DFT results

Zr2Mo2Se3Te5 (P3m1) / rev-vdW-DF2 / D_calc: 6.754 g/cc / average nearest-neighbor distance ⟨dNN⟩: 2.743 Å / unit-cell edge length a: 3.608 Å / c: 27.25 Å / average Zr-site bond length (6 nearest neighbors): 2.789 Å
B2 AlIr / PBEsol / D_calc: 13.57 g/cc / average nearest-neighbor distance ⟨dNN⟩: 2.592 Å / unit-cell edge length a: 2.993 Å / average Ir-site bond length (8 nearest neighbors): 2.592 Å; vs experimental value: density = 13.709 g/cm³ (X-ray), a = 2.983 Å (CsCl type)
CuGaSi2O6 (C2/c) / PBEsol / D_calc: 3.469 g/cc / average nearest-neighbor distance ⟨dNN⟩: 1.665 Å / unit-cell edge length a: 10.71 Å / b-axis length: 11.04 Å / c: 5.301 Å / angle between the a and c axes of the conventional cell: 119.3 degrees
Ta3NbS4Se4 (P3m1) / PBE+D3(BJ) / D_calc: 7.430 g/cc / average nearest-neighbor distance ⟨dNN⟩: 2.520 Å / unit-cell edge length a: 3.364 Å / c: 24.62 Å / average Ta-site bond length (6 nearest neighbors): 2.549 Å
Sn2ZrTiO6 (P4/mmm) / PBEsol / D_calc: 6.016 g/cc / average nearest-neighbor distance ⟨dNN⟩: 2.129 Å / unit-cell edge length a: 4.040 Å / c: 7.992 Å / average Sn-site bond length (12 nearest neighbors): 2.847 Å
ZrNbGeSi (R3m) / PBE / D_calc: 6.318 g/cc / average nearest-neighbor distance ⟨dNN⟩: 2.616 Å / unit-cell edge length a: 3.714 Å / c: 18.80 Å / average Ge-site bond length (6 nearest neighbors): 2.694 Å
PbSnZr2O6 (R3m) / PBEsol / D_calc: 6.910 g/cc / average nearest-neighbor distance ⟨dNN⟩: 2.086 Å / unit-cell edge length a: 5.877 Å / c: 14.56 Å / average Sn-site bond length (3 nearest neighbors): 2.241 Å
TaZrTi2O8 (Cmm2) / PBEsol / D_calc: 6.044 g/cc / average nearest-neighbor distance ⟨dNN⟩: 1.979 Å / unit-cell edge length a: 6.628 Å / b-axis length: 6.715 Å / c: 6.122 Å / average Ta-site bond length (6 nearest neighbors): 1.995 Å
BaCa (Pm-3m) / PBEsol / D_calc: 2.976 g/cc / average nearest-neighbor distance ⟨dNN⟩: 4.006 Å / unit-cell edge length a: 4.626 Å / average Ba-site bond length (12 nearest neighbors): 4.213 Å
HfCr2N3 (I4/mmm) / PBE / D_calc: 8.824 g/cc / average nearest-neighbor distance ⟨dNN⟩: 2.065 Å / unit-cell edge length a: 3.088 Å / c: 12.80 Å / average Cr-site bond length (6 nearest neighbors): 2.154 Å
Cd3SSeTe (I4mm) / PBEsol / D_calc: 6.813 g/cc / average nearest-neighbor distance ⟨dNN⟩: 2.693 Å / unit-cell edge length a: 4.014 Å / c: 17.42 Å / average Cd-site bond length (6 nearest neighbors): 2.866 Å
PbSnSbBi (R3m) / PBE / D_calc: 7.887 g/cc / average nearest-neighbor distance ⟨dNN⟩: 3.188 Å / unit-cell edge length a: 4.901 Å / c: 19.93 Å / average Sb-site bond length (4 nearest neighbors): 3.187 Å
Zr2CoAuSn2 (R3m) / PBEsol / D_calc: 9.228 g/cc / average nearest-neighbor distance ⟨dNN⟩: 2.606 Å / unit-cell edge length a: 4.418 Å / c: 21.58 Å / average Co-site bond length (8 nearest neighbors): 2.633 Å
InSb-I, under uniaxial strain of +1% in the [110] direction / PBE / D_calc: 5.353 g/cc / average nearest-neighbor distance ⟨dNN⟩: 2.874 Å / d_min(Sb–first shell): 2.874 Å / largest Sb–ligand distance in the first coordination shell: 2.882 Å / average transverse strain: -0.271 %; vs experimental value: unstrained InSb (cubic, F-43m): density = 5.78 g/cm³
L12 La3In (Pm-3m) / PBE / D_calc: 6.740 g/cc / average nearest-neighbor distance ⟨dNN⟩: 3.591 Å / unit-cell edge length a: 5.078 Å / average La-site bond length (12 nearest neighbors): 3.591 Å; vs experimental value: a = 5.07 Å (L1_2)
Mg5ZnSe6 (Cmmm) / PBE / D_calc: 4.433 g/cc / average nearest-neighbor distance ⟨dNN⟩: 2.726 Å / unit-cell edge length a: 5.486 Å / b-axis length: 16.45 Å / c: 5.485 Å / average Se-site bond length (6 nearest neighbors): 2.743 Å
PbSiGe2 (P1), ordered P1 structure with 58% unlike-atom pairs / r2SCAN / D_calc: 6.070 g/cc / average nearest-neighbor distance ⟨dNN⟩: 2.483 Å / unit-cell edge length a: 7.250 Å / b-axis length: 8.376 Å / c: 8.378 Å
CuSn2ZnO4 (P4mm) / PBE+D3(BJ) / D_calc: 6.174 g/cc / average nearest-neighbor distance ⟨dNN⟩: 2.054 Å / unit-cell edge length a: 3.846 Å / c: 7.825 Å / average Cu-site bond length (4 nearest neighbors): 1.954 Å
WC-type TaC (P-6m2) / PBEsol / D_calc: 14.13 g/cc / average nearest-neighbor distance ⟨dNN⟩: 2.258 Å / unit-cell edge length a: 3.025 Å / c: 2.863 Å / average C-site bond length (6 nearest neighbors): 2.258 Å; vs experimental value: TaC (cubic, Fm-3m): density = 14.5 g/cm³ (293 K)
Na2AgInF6 (Fm-3m) / PBEsol / D_calc: 3.767 g/cc / average nearest-neighbor distance ⟨dNN⟩: 2.301 Å / unit-cell edge length a: 8.771 Å / average Na-site bond length (12 nearest neighbors): 3.103 Å
ScAlAs2 (R3m) / PBE / D_calc: 3.527 g/cc / average nearest-neighbor distance ⟨dNN⟩: 2.527 Å / unit-cell edge length a: 4.138 Å / c: 21.12 Å / average As-site bond length (4 nearest neighbors): 2.572 Å
SrTiO3 (Amm2) / PBEsol / D_calc: 5.145 g/cc / average nearest-neighbor distance ⟨dNN⟩: 2.072 Å / unit-cell edge length a: 3.893 Å / b-axis length: 5.514 Å / c: 5.518 Å / average Sr-site bond length (12 nearest neighbors): 2.757 Å; vs experimental value: SrTiO3 (isometric, Pm-3m): density = 5.13 g/cm³ (single crystal)
MnFe2Pt (P3m1) / PBE / D_calc: 11.73 g/cc
face-centered cubic Sn / PBE / D_calc: 7.087 g/cc / average nearest-neighbor distance ⟨dNN⟩: 3.401 Å / unit-cell edge length a: 4.810 Å / average Sn-site bond length (12 nearest neighbors): 3.401 Å; vs experimental value: Sn (β (white), I41/amd): density = 7.31 g/cm³ (293 K)